DFT results

r2SCAN+U run on CaLaCuFeO6 (Pc) finished: volume = 11.2 Å³ per atom
r2SCAN shifted to the HSE06 gap run on Ca2(O2)F5 (#65) finished: calculated onset above band gap = 0.05 eV, onset of direct absorption at 10 per μm = 1.95 eV
r²SCAN run on Y4CuAg3 (#123) (remark: metallic, and in good metals electrons carry most of the heat) finished: bulk over shear modulus = 2.29, longitudinal sound speed = 4.15 km/s, transverse sound speed = 2.18 km/s, mean sound speed = 2.44 km/s, Debye temperature = 255 K, minimum lattice thermal conductivity = 0.58 W/(m K)
r2SCAN+rVV10 run on Mn3RhTe8 (#166) finished: electrons per atom (filled shells, Te 5p) = 4.3, band centre from the Fermi level (filled shells, Te 5p) = -2.94 eV